First-principles data

Task: estimate the rev-vdW-DF2//r2SCAN+rVV10 result for the reaction O-H* + Ru(chd)(CO)3 → O-Ru(CO)3(chd·H)* (Ru(chd)(CO)3 = tricarbonyl(1,3-cyclohexadiene)ruthenium) on model native oxide of W: a-WO3, 4.1 OH nm⁻² (1.46 nm² cell) (remark: not checked against measurements; one patch of a glass that a learned potential made).
Answer: reaction energy with the products still adsorbed, referenced to the separated reactants -0.68 eV

Q: What does rev-vdW-DF2//r2SCAN+rVV10 give for the reaction O-H* + HfCl4 → O-HfCl3* + HCl at a full inhibitor layer of pyridine (bound by pyridine → C5H4N* + H*; 2.0 per nm²) on amorphous MoO3 slab with a surface OH density of 4.1 per nm², modeling the native oxide on molybdenum (1.46 nm² cell) (remark: not checked against measurements; a structure isn't fully relaxed; one patch of a glass that a learned potential made)?
A: The reaction energy with the products still adsorbed, referenced to the separated reactants is -1.40 eV.

Q: What does optB88-vdW//r2SCAN+rVV10 give for the reaction [C4H9S]* + MoCl5 → Cl* + [C4H9S]MoCl4 at a full inhibitor layer of butanethiol (bound by BuSH + OH* → C4H9S* + H2O; 3.8 per nm²) on Ru(0001) surface covered by disordered RuO2 with 3.8 OH/nm² (Ru native-oxide model) (1.57 nm² cell) (remark: not checked against measurements; its electronic state is in doubt; one patch of a glass that a learned potential made)?
A: The reaction energy with the products still adsorbed, referenced to the separated reactants is -1.50 eV and the reaction energy from the separated reactants to the separated products is 0.47 eV.

Task: estimate the r2SCAN+rVV10 result for the reaction [C4H9S]* + MoOCl4 → Cl* + [C4H9S]MoOCl3* at a full inhibitor layer of butanethiol (bound by BuSH → C4H9S* + ½ H2; 6.1 per nm²) on bare W(110) (1.48 nm² cell) (remark: not checked against measurements).
Answer: reaction energy with the products still adsorbed, referenced to the separated reactants -0.98 eV and reaction energy from the separated reactants to the separated products 2.06 eV

Task: estimate the HSE06-D3(BJ)//r2SCAN+rVV10 result for the reaction O-H* + HfCp(NMe2)3 → O-Hf(C5H5)(NMe2)2* + HNMe2 (HfCp(NMe2)3 = (cyclopentadienyl)tris(dimethylamido)hafnium) at a full inhibitor layer of trimethoxy(phenyl)silane (bound by SiPh(OMe)3 + H* → SiC8H11O2* + CH4O; 2.5 per nm²), less one molecule per cell, on amorphous HfO2 surface with an OH density of 6.7 nm⁻² (1.19 nm² cell) (remark: not checked against measurements; a surface atom is drawn up, over an unknown barrier; one patch of a glass that a learned potential made; the reference layer relaxed to a lower form).
Answer: reaction energy with the products still adsorbed, referenced to the separated reactants -0.60 eV and reaction energy from the separated reactants to the separated products -0.47 eV

Task: estimate the r2SCAN+rVV10 result for the reaction N-H* + MoO2Cl2 → N-MoO2Cl* + HCl at a full inhibitor layer of butanethiol (bound by BuSH + NH2* → C4H9S* + NH3; 3.4 per nm²), less one molecule per cell, on 2×1 reconstruction of Si(100) with one NH2 and one H coadsorbed on each dimer and NH2 at the same end of every dimer in a row (1.18 nm² cell) (remark: not checked against measurements).
Answer: reaction energy with the products still adsorbed, referenced to the separated reactants 0.04 eV and reaction energy from the separated reactants to the separated products 0.32 eV

Task: estimate the optB88-vdW//r2SCAN+rVV10 result for the reaction Ru(acac)2* + H2 → RuH(acac)* + Hacac on amorphous TiO2 with 4.1 OH per nm², carrying the product of O-H* + Ru(acac)3 → O-Ru(acac)2* + Hacac (1.46 nm² cell) (remark: not checked against measurements; one patch of a glass that a learned potential made; the precursor's own reaction is doubtful).
Answer: reaction energy with the products still adsorbed, referenced to the separated reactants 0.90 eV, reaction energy from the separated reactants to the separated products 1.44 eV and desorption energy E_des of the gas-phase product 0.54 eV

Task: estimate the r2SCAN+rVV10 result for the reaction C4H7O* + H2O → butanal + OH* at a full inhibitor layer of butanal (bound by butanal → C4H7O* + ½ H2; 5.6 per nm²) on bare (100) face of TiN (1.78 nm² cell) (remark: this method missed its lab check on layers' densities and losses; other bonds change too).
Answer: reaction energy with the products still adsorbed, referenced to the separated reactants -1.34 eV, reaction energy from the separated reactants to the separated products 0.07 eV and desorption energy E_des of the gas-phase product 1.40 eV